Calculated properties

1. zinc telluride (F-43m): GGA-PBE frequency of the q = 0 transverse optical mode 168 1/cm; vs measured: zone-centre TO phonon 179 cm⁻¹
2. zero-dimensional perovskite tetracesium lead hexabromide (R-3c): B3LYP (remark: the highest polar mode's) frequency of the q = 0 transverse optical mode 93.8 1/cm
3. rock-salt PbSe (Fm-3m): HSE06+D3 frequency of the q = 0 transverse optical mode 57.2 1/cm; vs measured: zone-centre TO phonon 44 cm⁻¹ (NaCl type, 77 K)
4. NaCl-type silver fluoride: PET-OMAD, harmonic, on a structure that the potential relaxed and DFT didn't frequency of the q = 0 transverse optical mode 201 1/cm; vs measured: zone-centre TO phonon 5.1 THz (NaCl structure)
5. Mg3Al2Si3O12 (Ia-3d): PBE+D3 (remark: the highest polar mode's) frequency of the q = 0 transverse optical mode 949 1/cm
6. cubic barium zirconate (Pm-3m): r2SCANh (remark: the highest polar mode's) frequency of the q = 0 transverse optical mode 501 1/cm
7. BiCu3S3 (P212121): HSE06+D3 (remark: the highest polar mode's) frequency of the q = 0 transverse optical mode 364 1/cm
8. CsCl-type thallium bromide (Pm-3m): r2SCAN+D4 frequency of the q = 0 transverse optical mode 34.6 1/cm; vs measured: zone-centre TO phonon 43 cm⁻¹ (table mostly at 300 K)
9. zincblende aluminum nitride: PET-OMAD, harmonic, on a structure that the potential relaxed and DFT didn't frequency of the q = 0 transverse optical mode 647 1/cm; vs measured: zone-centre TO phonon 655 cm⁻¹ (zincblende)
10. TbPO4 (I41/amd): revPBE (remark: the highest polar mode's) frequency of the q = 0 transverse optical mode 993 1/cm
11. B1 rubidium chloride: HSEsol frequency of the q = 0 transverse optical mode 116 1/cm; vs measured: zone-centre TO phonon 119 cm⁻¹ (far-infrared spectroscopy)
12. pyrochlore Y2Ti2O7 (Fd-3m): DFT-LDA (remark: the highest polar mode's) frequency of the q = 0 transverse optical mode 543 1/cm